Simulation summary

## La2AgSb3O11 (Pn-3), ion: O, by: vacancy, directions: 1
a learned potential (on structures that it relaxed and DFT didn't) results
migration barrier for O by vacancies along the easiest path, by a learned potential: 3.06 eV

## titania-II, ion: O, by: vacancy, directions: 1
a learned potential (on structures that it relaxed and DFT didn't) results
migration barrier for O by vacancies along the easiest path, by a learned potential: 1.24 eV